r2SCAN gives an O atom (bonded to 1 In, 2 Ga and 1 Zn at 1.82 to 2.40 Å) in amorphous InGaZnO4 (cooled at 3 K/ps) (defect-free, quenched sample 2) (remark: such values missed their lab check; a learned potential made the glass) a ¹⁷O QCC (C_Q) of 3.70 MHz and a quadrupolar asymmetry of 0.48. PBE0-D3(BJ)//ωB97X-D3(BJ) gives the gas-phase dissociative electron attachment e⁻ + O2CH → CO2 + H⁻ (parent molecule: the neutral radical of the formato ligand) (remark: not checked against measurements) a thermochemical threshold E$_{th}$(0 K) of -1.03 eV. r2SCAN gives an In atom (bonded to 6 O at 2.11 to 2.21 Å) in a-InGaZnO (In:Ga:Zn = 2:1:1) (defect-free quenched configuration #5) (remark: such values missed their lab check, which had only other elements; a learned potential made the glass) a C_Q(¹¹⁵In) of 114 MHz and a quadrupolar asymmetry of 0.44. r2SCAN-D4//ωB97X-D3(BJ) predicts that the Ge⁺ + Cl + 2e⁻ channel of gas-phase GeCl electron ionization (remark: not checked against measurements) has a thermochemical threshold E$_{th}$(0 K) of 12.12 eV. RPBE//rev-vdW-DF2 gives the Langmuir–Hinshelwood reaction between Mo(NH$_{2}$)F$_{6}$* and H* giving Mo(NH$_{2}$)F$_{5}$* and HF* on Mo/N-terminated beta-Mo$_{2}$N(001) (remark: this method puts whole depositions too far uphill) a reaction energy for separately adsorbed reactants and products of 0.42 eV. scalar-relativistic PBE0 predicts that the isolated neutral B–Te diatomic system (vs. E$_{cm}$, classical scattering on the repulsive part of V(r), lowest state found) (remark: not checked against measurements) has a MTCS at 100 eV of 2.80 Å², a MTCS at 300 eV of 1.54 Å², a MTCS at 1000 eV of 0.708 Å² and a MTCS at 3000 eV of 0.298 Å². r2SCAN predicts that the C-C pair (C$_{i}$–C$_{i}$) in 4H-silicon carbide (4H polytype, charge 0, Cs symmetry, local vibrational mode: the highest of 7, shared by the defect's C and C) has a harmonic isotopic shift Δν of the doubly labelled ¹³C₂ defect relative to the ¹²C₂ defect of -55.4 cm^-1 and a harmonic frequency shift on substituting ¹³C for ¹²C at a neighbouring site 1.42 Å from the defect C atom of -6.0 cm^-1. HSE06 + one-dimensional multiphonon theory predicts that a vacancy of Si in zinc-blende SiGe [F-43m] (an ordered alloy, net spin 1 μB at charge +1 and 0 μB at charge 0) (remark: the spin is unsure; a lower electronic state was found; near or past the s-wave limit, so it only shows fast capture; such values missed their lab check badly, and real capture can be far faster) has a direct MPE hole capture cross section at 300 K (initial charge 0) of 3.1e-14 cm², a direct MPE hole capture cross section at 150 K (initial charge 0) of 3.1e-14 cm², a direct MPE hole capture cross section at 450 K (initial charge 0) of 2.7e-14 cm², a direct multiphonon rate coefficient for hole capture at T = 300 K into the defect with initial charge q = 0 of 5.4e-07 cm³/s and an activation energy of the hole capture cross section near 300 K for charge state 0 of -0.01 eV. ωB97M-V//ωB97X-D3(BJ) gives the gas-phase DEA reaction TaO(OH) + e⁻ → Ta(OH) + O⁻ (remark: not checked against measurements; spin-contaminated) a thermochemical threshold E$_{th}$(0 K) of 6.52 eV. PBEsol gives vacancy-compensated Er-doped ZrO$_{2}$ (monoclinic, P21/c) with 12.5% Er on cation sites and 3.12% vacancies on O sites (zero external stress, random alloy modelled by one Zr$_{28}$Er$_{4}$O$_{62}$ SQS) (remark: not checked against measurements) a shortest axis of the pseudocubic unit cell of 5.173 angstrom, an intermediate pseudocubic lattice parameter of 5.220 angstrom and a longest pseudocubic lattice constant of 5.323 angstrom. r2SCAN-D4/SMD//B3LYP-D4 predicts that the Si–O bond-breaking reaction in aqueous OH⁻ etching of strained SiO$_{2}$, modeled at Si(OH)$_{2}$-O in the ring cluster Si(OH)$_{2}$O(SiH$_{2}$O)$_{2}$ (with 3 extra explicit water molecules and 1 M etchant, via an associative route) (remark: this method missed its lab check) has an effective activation Gibbs energy at 25 °C (maximum rise above the lowest preceding minimum, reactants included) of 55.7 kJ/mol and a log10 of the reaction rate per bond in 1/s from the Eyring equation at 25 °C with 1 M etchant of 3.0. RPBE on rescaled r2SCAN geometries predicts that an extra O atom in amorphous Ru70Ta30 (in one cell, at the highest saddle of the easiest endless path, with nearby atoms Ru 1.99, Ru 2.03, Ru 2.04, Ta 2.16, Ta 2.65 Å away, without zero-point energy) (remark: not checked against measurements; for H in metallic glasses such barriers are mostly above the measured ones; a learned potential made the glass) has an overall activation barrier per atom for permeation from triplet O$_{2}$ in the gas phase of -0.16 eV.